Simulation summary

| Compound | Symmetry | Case | Functional | Remark | Result |
|---|---|---|---|---|---|
| AlN (aluminium nitride) | - | complex of an Al monovacancy and Si on the Al site, charge -1, spin 1/2, about C1 symmetry, nucleus: Al with 4 N at 1.87 to 1.90 Å, 1.87 Å from the atom with the most spin, the higher in isotropic coupling's size of 2 such | HSE06 hybrid DFT | - | quadrupole coupling eQVzz/h of ²⁷Al 4.07 MHz; field-gradient asymmetry η 0.73; net spin on the atom (in its Voronoi cell) 0.000 electrons; net s spin on the atom (in its PAW sphere) -0.003 electrons; net p spin on the atom (in its PAW sphere) -0.005 electrons; net d spin on the atom (in its PAW sphere) 0.004 electrons |
| α-aluminum(III) oxide | #167 | complex of Hf on the Al site and F on the O site, charge +1, spin 1/2, about C1 symmetry, nucleus: Al with 5 O at 1.77 to 2.03 Å, 2.8 Å from the atom with the most spin | DD-PBE0 on HSE06 geometries | the sign means little, as η is near 1 | quadrupole coupling eQVzz/h of ²⁷Al 5.91 MHz |